Simulation summary

r²SCAN+rVV10 run on Rb2MnSiTe4 (I-42m) finished: distance to the next valence band of its spin = 0.01 eV
DFT-r2SCAN run on Ni₃CuSe₈ (#12) finished: interband ε2 (0.5 eV) = 62, interband ε2 (0.75 eV) = 42, interband ε2 (1 eV) = 40, interband ε2 (1.25 eV) = 34, interband ε2 (1.5 eV) = 32, interband ε2 (2 eV) = 21